{"formula": "In3Tm", "sg": "Pm-3m", "xc": "BEEF-vdW", "unit-cell parameter a [Å]": 4.650, "experiment": "a = 4.561 Å (ordered Cu3Au type)"}